First-principles data

We ran WC on Na3LuCl6 (sodium lutetium chloride) (space group #148) (remark: without LO-TO splitting) and found that its ω_max(Γ) is 274 1/cm.

We ran HSE06 on S2 Sb1 Sn1 Y4 (space group #10) (ε_biax = -0.8% in the (010) plane) and found that its calculated energy band gap is 0.00 eV.

We ran EAM (force field) on TiAlCu3 intermetallic (space group #166) (R-3m-type order, 37% pairs of dissimilar atoms) and found that its average volume per atom is 14.2 Å³/atom.

When Ga2AlN2Sb (space group P63mc) is calculated with r2SCAN+D3(BJ), the formation energy is -0.33 eV atom⁻¹.

When zinc-blende MgSe (space group F-43m) (+3% biaxial strain in the (001) plane) is calculated with mTASK, the strong-absorption onset (α = 10 μm⁻¹) is 6.634 eV, the optical reflectivity at a wavelength of 589 nm is 8.612 %, the optical constant n at 589 nm is 1.831, the 589 nm extinction coefficient is 0.000, the optical constant n at 193 nm is 2.441 and the 193 nm extinction coefficient is 0.126. Experiment gives unstrained MgSe (phase not stated) a refractive index of 2.44 (at 589 nm).

We ran EAM (force field) on Co4Pd4PtCu4 (space group I4/m) and found that its average volume per atom is 12.9 Å³/atom.

We ran PET-OMat-S (machine-learned potential) on Y2GaAl4Si (yttrium gallium aluminum silicide) (space group #38) ((001) in-plane biaxial strain of +1.5%, no out-of-plane cell relaxation) and found that its ΔE vs. the undeformed cell is 4.173 meV atom⁻¹ and its average of the two in-plane principal stresses (tension taken as positive) is 2.281 GPa.

When MnNi3S4 (manganese nickel sulfide) (space group #215) is calculated with LAK, the formation energy is -0.47 eV atom⁻¹.

We ran LDA on Ni3Ge (nickel germanide) (space group #225) and found that its formation energy is -0.27 eV atom⁻¹. As measured, Ni3Ge (Pm-3m) has a formation enthalpy of -117 kJ/mol.

We ran r2SCAN on Ir7Al3 intermetallic (space group #12) (ε_biax = +2% in the (010) plane) and found that its mean density of states in a window of roughly ±0.2 eV centred on EF is 0.567 states/eV per atom and its ΔE vs. the undeformed cell is 13.97 meV atom⁻¹.

We ran r2SCAN+rVV10 on Hf4NbS8Te2 (space group P3m1) (+1% uniaxial strain along [11-20]) and found that its average volume per atom is 23.5 Å³/atom.

We ran HSE06 on h-TiAl2 (ε_biax = +1.5% in the (100) plane) and found that its calculated energy band gap is 0.00 eV.